Computed values

crystal & case & theory & remark & sum of Ca atomic spin populations [electrons] & sum of Hf atomic spin populations [electrons] & sum of Li atomic spin populations [electrons] & sum of O atomic spin populations [electrons] \\
\hline
monoclinic hafnia & Hf-site Ca next to Li in an interstitial position (Ca$_{Hf}$–Li$_{i}$), charge 0, spin 1/2, about C1 symmetry & r2SCAN on HSE06 geometries & this charge is never the stable one & 0.01 & -0.04 & 0.00 & 1.03 \\